compound	symmetry	experiment	method	remark	formation energy from the elements [eV per atom]
CAS2	#147	CaAl2Si2O8 (hexagonal): formation enthalpy = -1004.3 kcal/mol, or -3.3501 eV/atom (298 K)	SCAN+rVV10	-	-3.35
CuAl2-type AgIn2	-	-	TM	-	-0.05
Sr5MgSe5S	#8	-	DFT (r2SCAN)	-	-2.19
WHfVO6	#3	-	DFT-PBEsol	-	-2.26
Pb3ZnSe4	#38	-	hybrid DFT (HSE06)	-	-0.56
AgSbS2	Pnma	AgSbS2 (phase not stated): formation enthalpy = -103 kJ/mol (298 K, EMF)	MACE-MPA-0+D3(BJ) (machine-learned potential)	-	-0.26
InCu	#194	-	DFT (r2SCAN)	-	0.01
MgSn2HgTe4	P2/m	-	DFT-PBEsol	-	-0.35
YCrSi	#129	-	SevenNet-l3i5 (machine-learned potential)	not the ground state	-0.43
MoPt4	#87	-	PET-OMat-S (machine-learned potential)	-	-0.30
WMoO6	R3m	-	hybrid DFT (HSE06)	-	-1.98
La2RhAu	#160	-	DFT (r2SCAN)	-	-0.80
Heusler HfPd2Sn	-	-	DFT-PBEsol	-	-0.74
tI16-B2CO	-	-	DFT (r2SCAN)	-	-0.98
Al5As4Sb	R3m	-	PET-OMAD-S (machine-learned potential)	-	-0.35
Sc3In3Ga2N8	P2/m	-	DFT (LDA)	doubtful: it includes the strain energy of another functional's geometry	-1.10